DFT results

| compound | symmetry | method | remark | result |
|---|---|---|---|---|
| Al₂AsSb | #115 | DFT (PBEsol) | doubtful | average ε∞ 11.27; polarization-averaged long-wavelength refractive index 3.358 |
| AlB₂P₂As | #119 | DFT (PBEsol) | doubtful | average ε∞ 10.41; average κL at room temperature 109.8 W/m-K; lattice contribution to the thermal conductivity normal to the c axis at room temperature 132.1 W/m-K; κl,avg (300 K, no isotope scattering) 111.8 W/m-K; polarization-averaged long-wavelength refractive index 3.227 |
| CaCP₂ | #166 | DFT (PBEsol) | doubtful | average ε∞ 9.458; polarization-averaged long-wavelength refractive index 3.075 |
| SrCa3Zn2N4 | Amm2 | DFT (PBEsol) | doubtful | average ε∞ 6.500; polarization-averaged long-wavelength refractive index 2.550 |